First-principles data

| formula | symmetry | theory | lattice constant a [Å] | lattice constant c [Å] |
|---|---|---|---|---|
| Mo4Ta | I4/mmm | r²SCAN | 3.173 | 15.96 |